Within DFT-LDA, wurtzite Zn0.67Mg0.33O with In on 4.17% of the cation sites and compensating vacancies on 2.08% of the cation sites (stress-free, one quasi-random Zn29Mg16In2O48 cell) (remark: the same calculation in HSE06 missed its lab check) is found to have a computed E$_{gap}$ (counting any defect levels) of 1.2 eV.
polar orthorhombic (Pca21) ZrO$_2$ with Ga on 6.25% of the cation sites and compensating vacancies on 1.56% of the O sites ((001) film, ε$_{xx}$ = ε$_{yy}$ = -3%, single SQS cell (Zr$_{30}$Ga$_2$O$_{63}$), lowest unconstrained switching pathway found, 32 f.u. switched) was studied in HSE06 on r²SCAN+rVV10 geometries, where its computed E$_{gap}$ (at the transition state) equals 5.1 eV.
Within r²SCAN+rVV10, layered hexagonal (held flat) AlN with Mg on 12.5% of the cation sites and Zr on 12.5% of the cation sites, with the dopants confined to every second basal plane (σ = 0, Al$_{36}$Mg$_6$Zr$_6$N$_{48}$ supercell) (remark: the same calculation in HSE06 missed its lab check) is found to have a computed E$_{gap}$ (counting any defect levels) of 1.6 eV.
wurtzite CaO in which 4 Ca atoms are replaced by Be, in 16 formula units (SG P1, 1 SQS cell, unstressed) was studied in HSE06 on r²SCAN+rVV10 geometries (remark: not checked against measurements; the wurtzite cell is probably only metastable; the wurtzite cell's phonons weren't tested), where its computed E$_{gap}$ equals 5.0 eV.